When RbTaTeO6 [Imma] is calculated with r2SCAN, harmonic, the lowest optical phonon at Γ (negative if imaginary) by r2SCAN is 36 cm⁻¹, the highest phonon at Γ without the LO shift by r2SCAN is 932 cm⁻¹, the lowest phonon among the waves that double the cell (negative if imaginary) by r2SCAN is 30 cm⁻¹, the most imaginary phonon (negative, or 0 if there is none) by r2SCAN is 0 cm⁻¹, the top of the phonon spectrum by r2SCAN is 942 cm⁻¹ and the mean phonon frequency by r2SCAN is 358 cm⁻¹.

When LaGa₂ [P6/mmm] is calculated with r2SCAN, harmonic, the lowest optical phonon at Γ (negative if imaginary) by r2SCAN is 60 cm⁻¹, the highest phonon at Γ without the LO shift by r2SCAN is 246 cm⁻¹, the lowest phonon among the waves that double the cell (negative if imaginary) by r2SCAN is 36 cm⁻¹, the most imaginary phonon (negative, or 0 if there is none) by r2SCAN is 0 cm⁻¹, the top of the phonon spectrum by r2SCAN is 247 cm⁻¹ and the mean phonon frequency by r2SCAN is 128 cm⁻¹.

When Ba(PF₆)₂ [P-4m2] is calculated with r2SCAN+rVV10, harmonic, the lowest optical phonon at Γ (negative if imaginary) by r2SCAN is 56 cm⁻¹, the highest phonon at Γ without the LO shift by r2SCAN is 886 cm⁻¹, the lowest phonon among the waves that double the cell (negative if imaginary) by r2SCAN is -27 cm⁻¹, the most imaginary phonon (negative, or 0 if there is none) by r2SCAN is -27 cm⁻¹ and the top of the phonon spectrum by r2SCAN is 952 cm⁻¹.

When Be₂SbI [I-42d] is calculated with r2SCAN, harmonic, the lowest optical phonon at Γ (negative if imaginary) by r2SCAN is 89 cm⁻¹, the highest phonon at Γ without the LO shift by r2SCAN is 586 cm⁻¹, the lowest phonon among the waves that double the cell (negative if imaginary) by r2SCAN is 61 cm⁻¹, the most imaginary phonon (negative, or 0 if there is none) by r2SCAN is 0 cm⁻¹, the top of the phonon spectrum by r2SCAN is 589 cm⁻¹ and the mean phonon frequency by r2SCAN is 243 cm⁻¹.